At the r²SCAN+rVV10 level, the reaction O-H* + HfCpCl3 → O-Hf(C5H5)Cl2* + HCl (HfCpCl3 = trichloro(cyclopentadienyl)hafnium) at a full inhibitor layer of butanethiol (bound by BuSH + OH* → C4H9S* + H2O; 3.3 per nm²), less one molecule per cell, on amorphous HfO2 with 6.7 OH per nm² (1.19 nm² cell) (remark: one patch of a glass that a learned potential made) shows a H–Cl distance between the reacting atoms in the transition state of 1.48 Å, a Hf–O distance between the reacting atoms in the transition state of 1.95 Å, an O–H distance between the reacting atoms in the transition state of 1.31 Å and a Hf–Cl distance between the reacting atoms in the transition state of 3.61 Å.